Within HSE06 hybrid DFT, the intermetallic V2MnPd8(001) surface (C2/m) (11.7 Å thick film) is found to have a net spin moment of 0.9 μB per atom.
A two-dimensional crystal of magnesium iodide (MgI2) (R-3m) (2 layers thick) was studied in optB86b-vdW, where its valence band maximum below the vacuum level equals 6.5 eV.
Within SevenNet-0 (machine-learned potential), BaSrCu2O8 (P1) (remark: doubtful: it relaxed to a cell whose proportions differ from the given one's by over 8%) is found to have a Hill shear modulus of 15.53 GPa, an E_Hill of 41.87 GPa, a highest phonon frequency at q = 0 for the cell used in the calculation of 1056 1/cm, a VRH Poisson's ratio of 0.348, an isotropic aggregate VP of 3.822 km s⁻¹ and an aggregate shear-wave velocity VS of 1.845 km s⁻¹.
Within r2SCAN meta-GGA, niobium at a substitutional site in Au (site fraction 1/27) is found to have a lattice parameter a of 4.126 Å, a ⟨dNN⟩ (dopant site, 12-fold coordination) of 2.887 Å and a relative change in volume per atom of 0.238 %.
A phosphorus substitutional on oxygen in Zr4C3O (Cmmm) (site fraction 1/4) was studied in WC (remark: doubtful: it includes the strain energy of another functional's geometry), where its substitution energy equals 4.5 eV.
A gallium substitutional on indium (site 2 of 3) in indium selenide (In5Se6) (C2/m) (site fraction 1/15) was studied in DFT (PBEsol), where its substitution energy equals 0.2 eV.
Within r2SCAN meta-GGA, a (110) film of TiRhAs (about 8 Å thick (on the ordered crystal's own axes), with P for the outermost As) is found to have an EA of 3.8 eV.
Within r2SCAN meta-GGA, the (001) surface of gallium vanadium oxide (GaVO4) (C2/m) (6.2 Å thick film) is found to have a surface energy of 0.4 J m⁻².